DFT results

| compound | symmetry | theory | result |
|---|---|---|---|
| C10H12Cl2CuN4O2 | P-1 | r²SCAN+rVV10 | main component Vzz of the EFG tensor at Cu -12.7 ×10²¹ V/m²; quadrupole asymmetry parameter for copper 0.25; abs(CQ) for Cu 67.6 MHz; highest Cu NQR frequency 34.2 MHz |
| CrN4Pu2Sr | Cmcm | r2SCAN meta-GGA | μ0M 1.14 T; spin polarization ratio at the Fermi level 99 % |